| crystal | case | method | remark | energy change on moving the solute from a substitutional site in bulk Al3Sc to the segregation site [eV] |
|---|---|---|---|---|
| substitutional Mn on the Al site at the Σ5 (210)[001] symmetric tilt grain boundary in L1₂-ordered Al3Sc | Al-site substitution, d = 2.9 Å from the GB plane, GB area per solute 1.12 nm² | r²SCAN | not checked against measurements | -0.27 |